DFT results

| compound | symmetry | system | method | remark | bulk modulus B_0 [GPa] | measured |
|---|---|---|---|---|---|---|
| AgClRb2 | #63 | cell parameters taken from Cs2AgCl | DFT (PBEsol) | - | 6 | - |
| B2Cr2Ni | #71 | - | DFT (PBEsol) | - | 305 | - |
| CsNa2Se4Ta | #121 | cell parameters taken from CsNa2VSe4 | r2SCAN meta-GGA | - | 24 | - |
| Al5CoPtTa | #25 | - | MACE-MPA-0 (machine-learned potential) | - | 160 | - |
| FeNiPt2 | #44 | - | EAM (force field) | doubtful: it relaxed to a cell whose proportions differ from the given one's by over 8% | 241 | - |
| CdO2S12Sn4Sr4Zn | #81 | - | MACE-MPA-0 (machine-learned potential) | - | 37 | - |
| O6OsSr2Ti | #225 | - | r2SCAN meta-GGA | - | 200 | - |
| FeMn2Ni6 | #12 | - | SevenNet-0 (machine-learned potential) | - | 151 | - |
| Hf2MoMn3 | R-3m | - | MACE-MPA-0 (machine-learned potential) | - | 181 | - |
| Cr3Si-type trimolybdenum silicide | - | - | DFT (PBEsol) | - | 268 | - |
| tetragonal H4IN | - | - | r2SCAN+D3(BJ) | - | 14 | H4IN (8-coordinate, Pm-3m): bulk modulus 18.8 GPa (8-coordinate polymorph) |
| Ag4RuSc5 | #123 | - | r2SCAN meta-GGA | - | 99 | - |